With r2SCAN+rVV10, we obtain for the band of the symmetric Si-C stretch of CH3 bonded to Si (mixed with the symmetric Si-O stretch of O bonded to two Si; one mode per cell) at the reacting site before the step O-SiMe3* + ZnEt2 → O-ZnEt* + SiMe3Et (earlier: SiMe3(NMe2) binds at O-H and loses NMe2 as HNMe2) on α-cristobalite SiO2(101) with a single-silanol density of 4.9 nm⁻² (simulation cell of 1.6 nm²) (remark: less sure, as it couples to atoms that were held) a share of the named motion in the band of 72 %.
Calculations on a surface Zn atom (bonded to 3 O, and to C of the adsorbate; 0.2 Å above the adsorbate-free surface's top heavy atom) beside the adsorbed product of the step AlMe3 → AlMe2* + Me* on ZnO(10-10) (wurtzite, clean surface) (surface coverage 0.75 nm⁻²) with r2SCAN ΔSCF on r2SCAN+rVV10 geometries (remark: its lab check passed, but had no case like this; its calibration, in a metal, may not carry over; the product may have lower forms) yield a core-level Zn 2p3/2 binding energy (from the vacuum level of the adsorbate-free surface, calibrated to one measured line) of 1026.00 eV.